Simulation summary

At the DFT-r2SCAN level, BaCu₄As₂ (space group R-3m) shows a density of 7.20 g/cc, a formation energy with respect to competing phases of 45 meV atom⁻¹, a cohesive energy of 3.73 eV atom⁻¹ and an electronic density of states at the Fermi level N(E_F) of 0.23 per eV per atom.

According to DFT-r2SCAN, Lu₃TlC (space group Pm-3m) has a density of 11.49 g/cc, a formation energy with respect to competing phases of -176 meV atom⁻¹, a cohesive energy of 5.18 eV atom⁻¹ and an electronic density of states at the Fermi level N(E_F) of 0.05 per eV per atom.

At the r²SCAN+rVV10 level, ordered Sr₀.₅Ca₀.₅O₂ (space group C2/m) shows a density of 3.95 g/cc, a formation energy with respect to competing phases of 39 meV atom⁻¹ and a cohesive energy of 4.75 eV atom⁻¹.

At the DFT-r2SCAN level, TaReAs (space group Pnma) shows a density of 15.56 g/cc, a formation energy with respect to competing phases of 343 meV atom⁻¹, a cohesive energy of 6.22 eV atom⁻¹ and an electronic density of states at the Fermi level N(E_F) of 0.46 per eV per atom.

According to r²SCAN+rVV10, Cu3NbTe4 (space group I-42m) has a density of 6.20 g/cc, a formation energy with respect to competing phases of 221 meV atom⁻¹ and a cohesive energy of 3.76 eV atom⁻¹.

According to r²SCAN+U+rVV10, SnVO4 (space group Cmmm) has a density of 5.95 g/cc and a formation energy with respect to competing phases of 26 meV atom⁻¹.

At the DFT-r2SCAN level, InAl3N4 (space group Cm) shows a density of 4.51 g/cc, a formation energy with respect to competing phases of 86 meV atom⁻¹ and a cohesive energy of 5.21 eV atom⁻¹.

At the DFT-r2SCAN level, Bi3Te2S (space group P-3m1) shows a density of 7.52 g/cc, a formation energy with respect to competing phases of 53 meV atom⁻¹ and a cohesive energy of 2.61 eV atom⁻¹. Measurements on it find a density of 8.13 g/cm³ (sulphotsumoite, calculated from cell, X-ray).

At the DFT-r2SCAN level, Mn4FeC2 (space group C2) shows a density of 6.97 g/cc, a formation energy with respect to competing phases of 104 meV atom⁻¹, a cohesive energy of 4.65 eV atom⁻¹ and an electronic density of states at the Fermi level N(E_F) of 0.50 per eV per atom.

At the r²SCAN+rVV10 level, Mg₂Rh (space group I4/mmm) shows a density of 5.02 g/cc, a formation energy with respect to competing phases of -28 meV atom⁻¹, a cohesive energy of 3.55 eV atom⁻¹ and an electronic density of states at the Fermi level N(E_F) of 0.30 per eV per atom.

According to r²SCAN+rVV10, Ra₃Sb₂O (space group Cmcm) has a density of 7.03 g/cc, a formation energy with respect to competing phases of 113 meV atom⁻¹, a cohesive energy of 3.77 eV atom⁻¹ and an electronic density of states at the Fermi level N(E_F) of 0.24 per eV per atom.

According to DFT-r2SCAN, C15 YNi₂ has a density of 7.59 g/cc, a formation energy with respect to competing phases of 5 meV atom⁻¹, a cohesive energy of 4.84 eV atom⁻¹ and an electronic density of states at the Fermi level N(E_F) of 0.39 per eV per atom.

At the DFT-r2SCAN level, La₃Si (space group Pnma) shows a density of 5.61 g/cc, a formation energy with respect to competing phases of 1 meV atom⁻¹, a cohesive energy of 4.56 eV atom⁻¹ and an electronic density of states at the Fermi level N(E_F) of 0.62 per eV per atom.

According to r²SCAN+rVV10, Pd2AgBi (space group Pmma) has a density of 12.30 g/cc, a cohesive energy of 3.80 eV atom⁻¹ and an electronic density of states at the Fermi level N(E_F) of 0.40 per eV per atom.

According to r²SCAN+rVV10, CsAgCO3 (space group Ibca) has a density of 4.93 g/cc, a formation energy with respect to competing phases of -24 meV atom⁻¹ and a cohesive energy of 4.78 eV atom⁻¹.

According to r²SCAN+rVV10, Zr₂Sb (space group I4/mmm) has a density of 7.49 g/cc, a formation energy with respect to competing phases of -28 meV atom⁻¹, a cohesive energy of 5.69 eV atom⁻¹ and an electronic density of states at the Fermi level N(E_F) of 0.64 per eV per atom.